Calculated properties

1. wurtzite GaN (space group P63mc), F on N's site next to a vacancy of Ga, charge +2, spin 3/2, about Cs symmetry, nucleus: Ga with 4 N at 1.93 to 1.94 Å, 1.93 Å from the atom with the most spin: HSE06 hybrid DFT (remark: a state with opposed spins is lower; the ground state is unsure; the isotropic part lacks core polarization) smallest-magnitude principal value of the ⁶⁹Ga hyperfine tensor -35.2 MHz, middle principal value of A(⁶⁹Ga) by magnitude -35.5 MHz, gallium-69 hyperfine parameter along the principal axis of strongest coupling -36.2 MHz
2. monoclinic Ga2O3, missing gallium atom (v_Ga), charge +1, spin 1, on the Ga site with 4 O at a mean 1.84 Å, about C1 symmetry, nucleus: Ga with 6 O at 1.91 to 2.17 Å, 4.48 Å from the atom with the most spin: HSE06 hybrid DFT (remark: a lower, rearranged state exists; the state is in doubt; the isotropic part lacks core polarization) smallest-magnitude principal value of the ⁶⁹Ga hyperfine tensor -9.38 MHz, middle principal value of A(⁶⁹Ga) by magnitude -11.3 MHz, gallium-69 hyperfine parameter along the principal axis of strongest coupling -11.4 MHz
3. Ga1 In1 O4 Zn1 (space group P2/m, #10), phosphorus at the oxygen position (P_O), Ga and Zn ordered in rows, charge 0, spin 1/2, on the O site with 2 Ga and 2 Zn at a mean 2.03 Å, about Cs symmetry, nucleus: Ga with 3 O at 1.84 to 1.90 Å and 1 P at 2.21 Å, 2.21 Å from the atom with the most spin, mean of 2 alike: HSE06 hybrid DFT (remark: this charge is never the stable one; the isotropic part lacks core polarization) smallest-magnitude principal value of the ⁶⁹Ga hyperfine tensor -66.8 MHz, middle principal value of A(⁶⁹Ga) by magnitude -70.2 MHz, gallium-69 hyperfine parameter along the principal axis of strongest coupling -74.1 MHz
4. zinc-blende GaAs (space group F-43m), vacancy of Ga, charge -1, spin 1, about C3v symmetry, nucleus: Ga with 4 As at 2.46 to 2.48 Å, 2.46 Å from the atom with the most spin, mean of 6 alike: HSE06 hybrid DFT (remark: probably depends on the cell's size; the isotropic part lacks core polarization) smallest-magnitude principal value of the ⁶⁹Ga hyperfine tensor -1.82 MHz, middle principal value of A(⁶⁹Ga) by magnitude -13.1 MHz, gallium-69 hyperfine parameter along the principal axis of strongest coupling -14.6 MHz